First-principles data

- monoclinic Ca₃MoO₆ (space group P2₁/c): HSEsol formation enthalpy -2.8 eV atom⁻¹
- rhombohedral ordered Bi₂Te₁.₅S₁.₅ (space group R3m): r2SCAN+rVV10 K0 33 GPa
- orthorhombic Gd₂SnSe₅ (space group Pbam): r2SCAN meta-GGA volume 24 Å³/atom
- cubic NiAs₂: r2SCAN meta-GGA K0 127 GPa
- HfTa5C5 (space group C2/m), (010) surface: r2SCAN meta-GGA E_surf 1.9 J/m2
- ScZrSb (space group I4/mmm): r2SCAN meta-GGA volume 23 Å³/atom
- orthorhombic ordered Zr₀.₅Ti₀.₅Si(011) (space group Pmn2₁), slab: large: RPBE E_ads(Cl) from RPBE -2.996 eV
- tetragonal NaBa₂InO₄ (space group P4/mmm): r2SCAN meta-GGA K0 69 GPa
- orthorhombic Y₄PbS₂ (space group Cmcm): r2SCAN+rVV10 computed bandgap energy 0.0 eV
- monoclinic InSb₃Se₆ (space group P2₁/m): HSE06+D3 computed bandgap energy 0.6 eV
- triclinic Pr₁₇Dy₆ScO₃₆ (space group P1): r2SCAN meta-GGA volume 17 Å³/atom
- Cu3Mn3Te8 (space group R-3m): r2SCAN+rVV10 minimum swap energy ΔE_swap over pairs of unlike atoms 0.11 eV
- orthorhombic TaWTe₄ (space group Pmn2₁): r2SCAN+D4 volume 26 Å³/atom
- tetragonal ordered CaTe₀.₅S₀.₅ (space group I4̄2d): r2SCAN+rVV10 net magnetization 0.0 Bohr magnetons per atom
- NaNbO2 (space group P63/mmc), start: r²SCAN: G₀W₀@r2SCAN lowest direct QP gap from one-shot GW starting from r2SCAN 2.50 eV, ΔEg (direct minus fundamental, G0W0 from r²SCAN) 0.15 eV
- trigonal CaBi₂O₆ (space group P3̄1m): HSE06 hybrid DFT computed minimum direct energy gap 3.08 eV, bandgap calculated with spin–orbit coupling (SOC) 2.86 eV, density 6.96 g cm⁻³, energy above the convex hull of competing phases 36 meV/atom
- triclinic FeGeSi₃₀ (space group P1), Br at an interstitial site: the study of a defect (r2SCAN, against HSE06's band edges) defect formation enthalpy at mid-gap EF under the growth conditions most favourable to the defect 2.34 eV, energy to form the interstitial from its elemental reservoir at a mid-gap Fermi level 1.19 eV
- rhombohedral Li₂Mg₃Si₂ (space group R3m): r2SCAN+rVV10 formation enthalpy -0.2 eV atom⁻¹
- tetragonal InO (space group I4/mmm): r2SCAN meta-GGA density 5.96 g cm⁻³, energy above the convex hull of competing phases -4 meV/atom, crystal binding energy relative to isolated atoms 4.15 eV atom⁻¹
- triclinic CaSi₂B₂O₈(100) (space group P1̄): r2SCAN+rVV10 E_surf 1.0 J/m2
- Lu(ClO4)3·3H2O (space group P-1): r2SCAN+rVV10 single-particle level of the hole polaron measured from the VBM 3.00 eV, energy gain upon hole self-trapping 1.217 eV
- orthorhombic Ti₃GaC(010) (space group Cmcm): DFT (PBEsol) E_surf 2.2 J/m2
- MgHg4Te5 (space group I-4), Na on Hg's site: a hydrogen-like model (on r2SCAN's band mass) (remark: a hydrogen-like estimate) dopant acceptor level above the VBM 0.02 eV, deepest defect level measured from the nearest band edge 0.02 eV
- Zr2CTe (space group R3m): r2SCAN meta-GGA net magnetization 0.0 Bohr magnetons per atom
- monoclinic BiMoO₄ (space group P2/c): r2SCAN meta-GGA modulus of rigidity 54 GPa, elastic modulus (E) 144 GPa
- cubic ordered Mg₀.₇₅Zn₀.₂₅Te (space group P4̄3m), start: HSE06: GW (G₀W₀@HSE06) computed bandgap energy 3.6 eV
- orthorhombic CaZnSe₂ (space group Pmn2₁): r2SCAN+rVV10 K0 48 GPa
- tetragonal DyIr₂Si₂ (space group P4/nmm): r2SCAN meta-GGA density 12.13 g cm⁻³, energy above the convex hull of competing phases 29 meV/atom, total DOS at the Fermi energy 0.43 per eV per atom
- rhombohedral ordered GeTe₀.₅S₀.₅ (space group R3m): HSE06 hybrid DFT computed bandgap energy 0.8 eV
- hexagonal FeWN₂ (space group P6₃/mmc), double counting: following, kelvin: 600: PBEsol+DMFT at 600 K, paramagnetic energy gap from paramagnetic DMFT 0.4 eV, largest dynamically screened local magnetic moment along a single axis in the paramagnetic phase (DMFT) 3.70 Bohr magnetons, largest single-axis instantaneous local moment from dynamical mean-field theory 3.75 Bohr magnetons
- AlRuO4 (space group I41md): r2SCAN meta-GGA modulus of rigidity 111 GPa, elastic modulus (E) 288 GPa
- orthorhombic SiSe (space group Cmc2₁): optB86b-vdW net magnetization 0.0 Bohr magnetons per atom